monoclinic MnCoO4 (C2/m) was studied in HSE06+D3(BJ) (remark: doubtful: the k-points may have missed a band edge, or a crossing of bands), where its theoretical bandgap energy equals 2.47 eV.